Crystal & Case & Theory & Remark & Thermochemical onset at 0 K [eV] \\
\hline
gas-phase electron-impact dissociative ionization of AlCl2(hmds) to AlCl2⁺ + hmds, with 2 electrons outgoing & hmds: bis(trimethylsilyl)amido & r2SCAN-D4//ωB97X-D3(BJ) & not checked against measurements & 12.52 \\
gas-phase ion-pair formation e⁻ + MgCp(SiH3) → MgCp⁺ + SiH3⁻ + e⁻ & - & r2SCAN-D4//ωB97X-D3(BJ) & not checked against measurements & 7.78 \\